Computed values

Compound & Symmetry & Theory & Remark & Result \\
\hline
Ge1 Ir1 V6 & Pm$\bar{3}$ & rVV10 & - & V/N 14 Å^3/atom \\
Al2 Ru3 Ta1 & Cmmm & r2SCAN+SOC & - & D(E) averaged from about 0.2 eV below to about 0.2 eV above E$_F$ 0.310 states/eV per atom \\
C2 O6 Rb1 Sc1 & R$\bar{3}$ & r2SCAN+D3(BJ) & - & total (electronic + ionic) dielectric constant 8 \\
Ca1 Fe2 Ir2 Sn4 Sr1 & C222 & GGA-PBEsol & not the ground state & calculated band gap E$_g$ 0.0 eV \\
Bi1 S3 Y1 & P2$_1$/m & r²SCAN & - & V/N 24 Å^3/atom \\
Pt3 S3 Se2 Te1 & Cm & r2SCAN+D3(BJ) & - & a 12.02 Å; cell parameter along the b axis 3.700 Å; lattice parameter c 8.187 Å; density 8.877 g/cm³; mean nearest-neighbor separation 2.464 Å; β (conventional cell) 96.33 deg \\
Al2 Cd1 Te4 & I422 & AM05 & doubtful: it includes the strain energy of another functional's geometry & formation enthalpy -0.2 eV atom⁻¹ \\
Ca3 Mg1 O1 & Pm$\bar{3}$m & r²SCAN & - & D(E) averaged from about 0.2 eV below to about 0.2 eV above E$_F$ 0.518 states/eV per atom \\